- GaAgPt<sub>2</sub> (I4/mcm, No. 140): DFT (r2SCAN) planar-surface α<sub>s</sub> 38 %, localised surface plasmon Q factor (−ε<sub>1</sub>/ε<sub>2</sub>) for 633 nm light 0.32, reflectance (633 nm) 62 %, luminous transmittance in daylight (10 nm film) 23 %
- UNi<sub>3</sub>O<sub>6</sub> (R3, No. 146): r2SCAN+U net magnetic moment μ 0.20 μ_B/atom
- Rb2MnCl4 (I4/mmm): r2SCAN+rVV10 net magnetic moment μ 0.00 μ_B/atom
- Li2MgO2 (P-3m1): DFT (r2SCAN) optical dielectric constant 2.88, lowest optical phonon frequency 309 1/cm, maximum phonon frequency ω<sub>max</sub> at Γ (with NAC) 763 1/cm, dielectric factor 1/ε∞ − 1/ε0 in the Fröhlich coupling 0.233